Simulation summary

SrAl<sub>2</sub>Te<sub>4</sub>, (100)-oriented slab, thickness t ≈ 12 Å (ordered-cell indices) by HSE06 => theoretical direct band gap 2.463 eV
Zn<sub>3</sub>SeTe<sub>2</sub> (Cc) by HSE06 => theoretical direct band gap 2.077 eV
BaAu2SnS4 (I222), (010) surface, 3.8 Å film by HSE06 => theoretical direct band gap 3.217 eV
BiSb<sub>3</sub>Se<sub>4</sub>Te<sub>2</sub> (Cm), nanosheet, 2L by r2SCAN+D3(BJ) => theoretical direct band gap 0.870 eV
RbPbTlBr<sub>6</sub>(11-20) surface (P312), 7.5 Å thick film by HSE06 => theoretical direct band gap 2.962 eV
CsYHgSe<sub>3</sub> (Cmcm) by r²SCAN => theoretical direct band gap 1.841 eV [lab value: band gap = 2.54 eV (orthorhombic, single crystal, (001) face, measured on (001) crystal face)]
MgPb<sub>3</sub>SnS<sub>5</sub> (R3m) by HSEsol => theoretical direct band gap 0.686 eV
Rb3LuF6 (C2/m) by HISS => theoretical direct band gap 8.931 eV